HfWN2 (P-6m2), +1.5% biaxial strain in the (0001) plane; r2SCAN meta-GGA; D(E) averaged from about 0.2 eV below to about 0.2 eV above EF: 0.282 states/eV per atom; mean carrier speed at the Fermi energy: 2.777 10⁵ m/s; strain energy per atom: 9.615 meV atom⁻¹; avg. in-plane stress (+ = tension): 8.916 GPa
Mg₂SSe (R3m, No. 160); DFT-LDA; cell volume per atom: 24.1 Å^3/atom
In2Sb2STe5, sheet; HSE06@PBE; calculated Eg (direct): 1.129 eV
CuAlCl₄ (cuprous aluminum tetrachloride) (P2/m, No. 10), uniaxial strain ε = +1.2% along [100]; DFT-LDA (remark: doubtful); harmonic mean of the directional hole effective masses: 4.430 m0
NbW₂Al (Fm3̄m, No. 225); LAK; D(E) averaged from about 0.2 eV below to about 0.2 eV above EF: 0.924 states/eV per atom; mean carrier speed at the Fermi energy: 4.311 10⁵ m/s
KYTi2O6 (P4/mmm), on the lattice of KYHf2O6; WC; calculated Eg (direct): 1.837 eV
delafossite AgTaN₂, under biaxial strain of +2% in the (0001) plane, other dimensions fixed; r2SCAN meta-GGA; CBM effective mass: 0.40 m0
RuTiAl₂ (Fm3̄m, No. 225); MACE-MPA-0 (machine-learned potential) (remark: without LO-TO splitting); highest optical phonon frequency at Γ: 331 cm^-1